DFT results

ZnRuCo₂N (P4/mmm, No. 123) / DFT (r2SCAN) / states at the Fermi level: 0.45 per eV per atom
TiBeNa₂S₄ (I4̄, No. 82) / r²SCAN shifted to the HSE06 gap / onset of direct absorption at 1 per μm: 3.39 eV / calculated onset above band gap: 0.13 eV / onset of direct absorption at 10 per μm: 3.52 eV / direct absorption at 589 nm: 0.00 per μm / efficiency of an ideal solar cell 0.5 μm thick by direct absorption: 1.7 %
IrCa₄Sb (C2/c, No. 15) / DFT (r2SCAN) / nearest neighbours (Ca–Ir): 2.89 Å / nearest neighbours (Ca–Sb): 3.26 Å
AuPd₄Cr (C2/m, No. 12) / DFT (r2SCAN) / formation energy: -0.12 eV/atom